Computed values

- spinel cadmium thiochromite, under biaxial strain of +2.25% in the (001) plane: PET-OMat-S (machine-learned potential) energy relative to the unstrained cell 5.124 meV/atom, mean in-plane stress, positive in tension 1.929 GPa
- HfV2H4 in I41/a, -0.5% biaxial strain in the (001) plane: PET-OMat-S (machine-learned potential) energy relative to the unstrained cell 0.328 meV/atom, mean in-plane stress, positive in tension -1.286 GPa
- wurtzite indium mononitride in P63mc, under biaxial strain of -2.25% in the (11-20) plane: DFT (PBE) energy relative to the unstrained cell 10.35 meV/atom, mean in-plane stress, positive in tension -4.493 GPa
- CdZnO2 in P3m1, biaxially strained by +2% in the (0001) plane, cell otherwise fixed: DFT (PBEsol) energy relative to the unstrained cell 7.448 meV/atom, mean in-plane stress, positive in tension 4.365 GPa